Simulation summary

KCdCl<sub>3</sub> (potassium cadmium trichloride) (space group Imma), O atom occupying a Cl lattice site (4-fold site), 1 of 18 replaced | MS0 | total magnetic moment per cell 1.001 μB | largest on-site spin moment 0.749 μB
IrRb<sub>4</sub>O<sub>4</sub> (space group C2/m), neutral Rb vacancy defect (4-fold site), supercell size: 36 atoms | DFT-LDA | total magnetic moment per cell 11 μB | largest on-site spin moment 1.470 μB
MgCd5STe5 (space group P3m1), neutral Cd vacancy (site 2 of 5), 36-atom cell | HSE (remark: doubtful) | total magnetic moment per cell 0.001 μB
CuTa<sub>2</sub>O<sub>6</sub> (copper(II) tantalate) (space group Imm2), Ag atom occupying a Cu lattice site, 1 of 4 replaced | GGA-PBEsol | total magnetic moment per cell 2 μB | largest on-site spin moment 0.535 μB